DFT results

PBEsol on r²SCAN geometries predicts that dissolved Ge in NbN (space group P-6m2) (rich limits set by the pure elements or spontaneous vacancies, ignoring other compounds) (remark: the same calculation in r2SCAN missed its lab check) has an equilibrium activation energy of diffusion by Nb vacancies, from its most stable site (Nb-rich) of 6.61 eV and an equilibrium activation energy of diffusion by Nb vacancies, from its most stable site (N-rich) of 3.32 eV.